Simulation summary

Task: estimate the DFT (r2SCAN) result for a film of ZrGe on 6H-SiC(0001).
Answer: interface energy 1.91 J/m²

Task: estimate the HSE06 with spin–orbit coupling result for In0.125Al0.875As0.625P0.375/In0.25Ga0.75As0.375P0.625 on GaAs(001).
Answer: electron barrier from the first layer into the second 0.053 eV, hole barrier from the first layer into the second -0.401 eV, calculated first layer's gap 1.982 eV and calculated second layer's gap 1.634 eV

Task: estimate the r2SCAN+rVV10 with HSE06 band edges result for cubic TiPtSn(110) grown on monoclinic Ga4GeO8(001).
Answer: valence offset (film less substrate) 3.27 eV and conduction offset (film less substrate) 0.22 eV

Task: estimate the DFT (r2SCAN) result for a film of C49-TiSi2 on Si(111), with Be segregation.
Answer: interface energy 1.42 J/m²

Task: estimate the a dielectric-dependent hybrid with spin–orbit coupling result for the β-Al0.25In0.25Ga1.5O3/β-(Al0.25Ga0.75)2O3 heterojunction on β-Ga2O3(010) (remark: this method failed a lab check: barrier for holes).
Answer: hole barrier from the first layer into the second -0.045 eV

Q: What does HSE06 with spin–orbit coupling give for the In0.4375Al0.4375Ga0.125Sb/AlGaSb (Al fraction 0.25) heterojunction on In0.1875Al0.8125Sb(001)?
A: The electron barrier from the first layer into the second is -0.210 eV, the hole barrier from the first layer into the second is -0.093 eV, the calculated first layer's gap is 0.940 eV and the calculated second layer's gap is 0.637 eV.

Task: estimate the r2SCAN+rVV10 result for the rhombohedral ZnTiO3(10-14)/cubic InP(110) interface.
Answer: work of separation 0.38 J/m², shortest distance across 1.68 Å and interface dipole 0.43 eV

Q: What does DFT (r2SCAN) give for Li on CdS(0001)?
A: The interface energy is -4.39 J/m².

Task: estimate the r2SCAN+rVV10 with HSE06 band edges result for the Cu3Au(111)–1L-PtSe2 interface (remark: this method failed a lab check: a barrier's change between two contacts, against spectra).
Answer: electron barrier 0.837 eV and hole barrier 0.904 eV

Q: What does r2SCAN+rVV10 give for the orthorhombic Ir2Si(010)/hexagonal MoS2(0001) interface?
A: The shortest distance across is 2.27 Å and the interface dipole is 0.27 eV.

Task: estimate the DFT (r2SCAN) result for SiO2(amorphous)/HfO2(largely crystalline) with a layer of 50% Ca–50% Dy mixed oxide (remark: a learned potential made the glass).
Answer: threshold shift -0.680 V, added thickness 2.284 Å and energy per cation from its crystalline oxide -0.346 eV

Q: What does r2SCAN+rVV10 with HSE06 band edges give for CsCl-type LiTl(111) on top of cubic ZrO2(111) (remark: this method failed a lab check: a barrier's change between two metals on one substrate)?
A: The electron barrier is 0.43 eV and the hole barrier is 4.56 eV.

Q: What does r2SCAN+rVV10 give for Fd-3m HfW2(111) on F-43m InSb(111)A (remark: this method failed a lab check: work of separation)?
A: The work of separation is 3.16 J/m².

Q: What does r2SCAN+rVV10 with HSE06 band edges give for tetragonal SrMoO4(001) grown on tetragonal Cu2ZnGeSe4(001)?
A: The valence offset (film less substrate) is -3.62 eV and the conduction offset (film less substrate) is 0.77 eV.

Q: What does r2SCAN+rVV10 give for the rhombohedral Sb2TeSe2(0001)/rhombohedral SmSI(0001) interface?
A: The work of separation is 0.20 J/m² and the shortest distance across is 3.82 Å.

Task: estimate the r2SCAN+rVV10 with HSE06 band edges result for cubic LaAlO3(110) grown on γ-Bi2MoO6(120).
Answer: valence offset (film less substrate) -0.35 eV and conduction offset (film less substrate) 1.48 eV

Task: estimate the hybrid DFT (HSE06) result for substitutional Mn on the Al, Ga or In site at the In0.5Al0.5P/In0.5Ga0.5P(001) heterointerface (1.55·10¹⁴ at./cm²).
Answer: segregation energy (from the interior of In0.5Ga0.5P) 0.01 eV, segregation energy (from the interior of In0.5Al0.5P) -0.08 eV and partition energy (inside In0.5Al0.5P less inside In0.5Ga0.5P) 0.09 eV

Q: What does DFT (r2SCAN) give for substitutional Se on the Si site at the WSi2(110)/Si(111) interface (1.95·10¹⁴ at./cm²) (remark: the contact is strongly strained; a lone dopant may differ; an idealized interface; this method failed its lab check)?
A: The segregation energy (from the interior of Si) is -1.85 eV, the segregation energy (from the interior of WSi2) is -3.25 eV and the partition energy (inside WSi2 less inside Si) is 1.41 eV.

Task: estimate the r2SCAN+rVV10 result for the monoclinic As2S3(010)/cubic MgTe2(110) interface.
Answer: work of separation 0.29 J/m², shortest distance across 3.00 Å and interface dipole -0.02 eV

Q: What does HSE06 with spin–orbit coupling give for the GaAs/Al0.625Ga0.375As0.4375P0.5625 heterojunction on GaAs(001)?
A: The electron barrier from the first layer into the second is 0.027 eV, the hole barrier from the first layer into the second is 0.536 eV, the calculated first layer's gap is 1.304 eV and the calculated second layer's gap is 1.868 eV.

Task: estimate the r2SCAN with HSE06 band edges result for Pt on CdSe(0001) (remark: this method failed a lab check: a barrier's change between two contacts on one III–V crystal; this method failed a lab check: a barrier's change between two nitrides or other such compounds on Si or Ge).
Answer: electron barrier -0.25 eV and hole barrier 1.67 eV
As measured, Pt on CdSe has a Schottky barrier for electrons of 0.37 eV (300 K, vacuum cleaved, photoresponse).

Task: estimate the a dielectric-dependent hybrid with spin–orbit coupling result for the β-Al0.5In0.5GaO3/β-Al0.25In0.5Ga1.25O3 heterojunction on β-Al0.5In0.5GaO3(001) (remark: this method failed a lab check: barrier for holes).
Answer: hole barrier from the first layer into the second 0.054 eV

Task: estimate the r2SCAN+rVV10 with HSE06 band edges result for Fm-3m YH2(110) on I4/mmm Ca4Bi2O(001) (remark: this method failed a lab check: a barrier's change between two metals on one substrate).
Answer: electron barrier 0.57 eV and hole barrier 0.35 eV

Task: estimate the r2SCAN+rVV10 result for the body-centered tetragonal In(110)/grossite CaAl4O7(11-1) interface.
Answer: shortest distance across 2.23 Å